| crystal | space group | method | remark | E_f [eV per atom] |
|---|---|---|---|---|
| Y6Bi2SbO6 | Fmmm | r2SCAN | - | -3.00 |
| KTlInTiCl6 | R3 | r2SCAN | - | -1.66 |
| La5AgIn4 | P4/mmm | r2SCAN | - | -0.57 |
| TlHClBr | Cm | r2SCAN | doubtful: it includes the strain energy of another functional's geometry | -0.77 |